First-principles data

Li2Nb4O11 (C2/c) / r²SCAN / density: 4.54 g cm⁻³ / ΔE vs. competing phases: 47 meV/atom / atomisation energy per atom: 6.33 eV per atom
LiB2C2 (R-3m) / r²SCAN+D4 / density: 2.10 g cm⁻³ / ΔE vs. competing phases: 272 meV/atom / DOS at the Fermi level: 0.24 per eV per atom
AgGaLaO<sub>6</sub>Ta (P2<sub>1</sub>, No. 4) / r²SCAN / volume: 12 Å3/atom
Cs<sub>3</sub>InS<sub>3</sub> (C2/m, No. 12) / HSE06 / calculated smallest valence-to-conduction band separation at the same k-point: 3.49 eV